DFT results

With DFT (r2SCAN), we obtain for MgTe (magnesium telluride) in R3m a lattice constant a of 4.573 Å, a lattice constant c of 33.56 Å, a density of 3.736 g/cm³, a mean distance to the nearest neighbour of 2.798 Å, a shortest distance from Te to its first shell of neighbours of 2.796 Å and a longest distance from Te to its first shell of neighbours of 2.802 Å. Experimentally, MgTe (wurtzite, P63mc) has a density of 3.85 g/cm³.
Calculations on Mg3Te2S in Cc (+0.75% biaxial strain in the (001) plane) with DFT (r2SCAN) yield a lattice constant a of 7.633 Å, a lattice constant b of 13.25 Å, a lattice constant c of 7.510 Å, a density of 3.338 g/cm³, a mean distance to the nearest neighbour of 2.585 Å and a shortest distance from Mg to its first shell of neighbours of 2.485 Å.